{"compound": "Mg₃Au₂Zn₄ (010)", "space_group": "C2/m, no. 12", "system": "8.5 Å thick film", "method": "DFT-HSE06", "computed band gap [eV]": 0.0}
{"compound": "NiBiTe", "space_group": "P3m1", "system": "Sb substituting for Bi, 1 in 9", "method": "BLYP", "remark": "doubtful: it includes the strain energy of another functional's geometry", "energy of substitution [eV]": -0.1}
{"compound": "PtPd₃", "space_group": "P6̄m2, no. 187", "method": "HSEsol", "DOS near EF (about ±0.2 eV) [states/eV per atom]": 1.366, "mean Fermi velocity ⟨vF⟩ [10⁵ m/s]": 3.556}
{"compound": "Ti₄RhPd", "space_group": "P4/mmm, no. 123", "system": "neutral antisite rhodium on the titanium sublattice (next to 4 Pd, 1 Rh and 9 Ti), 54 atoms/cell", "method": "DFT-HSE06", "DOS near EF (about ±0.4 eV) [states/eV per atom]": 0.486}